DFT results

GGA-PBE gives Ni₂Zr in Fd-3m, no. 227 a density of states within about 0.2 eV of the Fermi level of 1.048 states/eV per atom.

GGA-PBEsol predicts that PbZr2CGe2 in I-4m2 (on the lattice of SnZr2CGe2) (remark: doubtful) has a density of states within about 0.2 eV of the Fermi level of 0.414 states/eV per atom.

PBEsol+D3 gives AlPN2 in P-6m2 a density of states within about 0.2 eV of the Fermi level of 0.380 states/eV per atom and a mean Fermi velocity of 5.091 10⁵ m/s.

LAK predicts that Ga₅AsSb₄ in P4/mmm, no. 123 (cell parameters taken from In₅AsSb₄) has a density of states within about 0.2 eV of the Fermi level of 0.478 states/eV per atom.